First-principles data

HSE06 on r2SCAN geometries gives an O atom (bonded to 2 In and 1 Ga; 3.21 Å from the defect) at interstitial H (charge +1; as a hydroxyl; nearest metals In at 2.6 Å, In at 2.6 Å, In at 2.7 Å, Ga at 2.8 Å and Ga at 2.8 Å) in low-density non-crystalline InGaZnO₄ (mass density 5.53 g/cm³) (remark: such values missed their lab check; a learned potential made the glass; includes a lasting rearrangement of the glass) a ¹⁷O QCC (C_Q) of 5.31 MHz.